Formula	Space group	Case	Method	Remark	Result
transition state in the aqueous cleavage of the Si-Ge bond of Si(GeH3)3-GeH3 (a cluster model of SiGe) by HF with H3O⁺	-	3 further explicit waters, etchant at 1 mol/L, its parts already together, direct path with no adduct; at this point: Si-F forms, Si-Ge breaks and 3 H transfers	ωB97M-V/SMD//B3LYP-D4	-	Si-Ge Wiberg bond order (bond to the leaving group) 0.12; intrinsic atomic orbital charge on the central Si 0.57 e; intrinsic atomic orbital charge on the leaving Ge -0.30 e; Si-F Wiberg bond order (forming bond) 0.52
amorphous mixed oxide of indium, gallium and zinc in the atomic proportions 2:1:2	-	O atom (bonded to 2 Ga and 1 Zn; 2.69 Å from the defect) at an O vacancy holding two H (charge 0; as two H on metals; the missing O was bonded to 1 In, 1 Ga and 1 Zn; nearest metals Ga at 1.7 Å, Zn at 2.1 Å, In at 2.2 Å, Zn at 3.4 Å and Ga at 3.5 Å)	r2SCAN meta-GGA	not checked against measurements; a learned potential made the glass; with the core hole its sign may differ	initial-state O 1s binding-energy shift (relative to its element's mean in the defect-free film) 0.56 eV; initial-state O 1s binding-energy shift (relative to the same atom without the defect) 0.16 eV
zinc-blende SiGe	F-43m	P on Si's site next to a vacancy of Si, an ordered alloy, net spin 2 μB at charge -1 and 1 μB at charge -2	DD-r2SCAN	the same atoms are lower as another defect; the spin is unsure	transition level above valence band (-1/-2) 0.84 eV; transition level below conduction band (-1/-2) 0.26 eV
orthorhombic (Pca2_1) ZrO2(001) ferroelectric capacitor with Rh(111) electrodes at zero bias	-	8 cation planes thick, fcc Rh strained to fit the film, abrupt single-domain model, polarization counted from cubic fluorite	TASK on r2SCAN+rVV10 geometries	not checked against measurements	out-of-plane electric field in the film (negative if it opposes the polarization) 4.2 MV/cm
clean c-TaN(100) with a distorted structure	-	Si atom (bonded to 2 H and 2 I, and to N of the surface) of intact adsorbed SiH2I2, coverage 0.65 per nm²	r2SCAN ΔSCF on r2SCAN+rVV10 geometries	not checked against measurements; the thin slab distorts; the surface is metastable, as it has a lower form; the slab is probably too thin, so it may be 0.4 eV off; at best metastable, as a reacted form is lower	core-level Si 2p3/2 binding-energy shift (relative to Si bonded to 2 H and 2 I in gaseous SiH2I2, after adding the adsorbate-free surface's work function) -2.91 eV; initial-state part of the Si 2p3/2 shift (relative to Si bonded to 2 H and 2 I in gaseous SiH2I2, after adding the adsorbate-free surface's work function) -0.67 eV; final-state (screening) part of the Si 2p3/2 shift (relative to Si bonded to 2 H and 2 I in gaseous SiH2I2, after adding the adsorbate-free surface's work function) -2.24 eV
Ge(111), with one H on each top Ge atom, after replacing 2.4 H per nm² by F	-	1.25 nm² cell	r2SCAN+rVV10	-	number of broken back bonds in the cell 0
monoclinic ZrO2	P21/c	Pt on Zr's site, charge -1, spin 1/2, about C1 symmetry, nucleus: O with 1 Pt at 1.99 Å and 2 Zr at 2.06 to 2.09 Å, 1.99 Å from the atom with the most spin	HSE06 hybrid DFT	this charge is never the stable one	isotropic ¹⁷O hyperfine coupling a -6.19 MHz; axial ¹⁷O hyperfine coupling b (A∥ = a + 2b) -2.36 MHz; quadrupole coupling eQVzz/h of ¹⁷O -6.01 MHz; field-gradient asymmetry η 0.38; net spin on the atom (in its Voronoi cell) 0.011 electrons; net s spin on the atom (in its PAW sphere) 0.001 electrons
clean AlAs(001)-c(4×4)β	-	reaction Al(CH3)3(g) → Al(CH3)2* + CH3* (dissociative adsorption) at the two atoms of one dimer (bare As and bare As), the dimer is the middle one of its block, 1.28 nm² cell	r2SCAN+rVV10	its k-points omit Γ, so the gap may be too wide	theoretical gap of the thin slab with its surface states (before the step) 1.17 eV; theoretical gap of the thin slab with its surface states (at the transition state) 0.81 eV; theoretical gap of the thin slab with its surface states (with the products adsorbed) 1.24 eV
I41/amd TiO2 (anatase) as a freestanding (101) slab 6 cation layers thick	-	2×1 cell, bare, doped with 2 Al for Ti and 1 O vacancy per 39 Å² cell, dopants in the outermost cation layer	LDA on r2SCAN+rVV10 geometries	not checked against measurements	solution energy (taking up corundum and giving off rutile TiO2) 0.839 eV per Al; change on doping in the vacuum-level step (face near the dopants minus far face) -0.49 eV
IrSi	Pnma	Rh on Si's site, rich limits set by the pure elements or spontaneous vacancies, ignoring other compounds	PBEsol on r2SCAN geometries	not checked against measurements	solution energy (Ir-rich, Rh from bulk Rh) 1.80 eV; solution energy (Si-rich, Rh from bulk Rh) 3.26 eV
diamond cubic Si	Fd-3m	Pt on Si's site next to interstitial Li, net spin 0 μB at charge +1 and 1 μB at charge 0	HSE06 hybrid DFT	the spin is unsure; such barriers missed their lab check, and real ones can be far lower	Marcus capture barrier (electron capture at charge +1) 0.73 eV; Marcus capture barrier (hole capture at charge 0) 0.40 eV
beta-Si3N4	-	point defect Hf_Si, charge -2, no free-carrier scattering, 1e20 defects/cm³	r2SCAN + T-matrix and Boltzmann transport	this method missed its lab check on dopants that give free carriers; the defect's scattering is probably a little low; this method makes the pure crystal's conductivity far too high	mean phonon-defect scattering rate (2 THz) 12 ns⁻¹; mean phonon-defect scattering rate (3 THz) 370 ns⁻¹; mean phonon-defect scattering rate (4 THz) 390 ns⁻¹; mean phonon-defect scattering rate (6 THz) 260 ns⁻¹; mean phonon-defect scattering rate (8 THz) 220 ns⁻¹; mean phonon-defect scattering rate (12 THz) 200 ns⁻¹